Computed values

With DD-PBE0 on HSE06 geometries, we obtain for the La–Sc complex (LaHf–ScHf) in monoclinic HfO2 (space group P21/c) (charge -1, spin 1/2, about C1 symmetry, nucleus: Sc with 7 O at 2.03 to 2.63 Å, part of the defect, 2.04 Å from the atom with the most spin) (remark: transition-metal guests' couplings missed their lab check; this charge is never the stable one) an isotropic ⁴⁵Sc hyperfine coupling constant A_iso of -11.7 MHz and an anisotropic hyperfine constant b of ⁴⁵Sc (A∥ = a + 2b) of 0.93 MHz.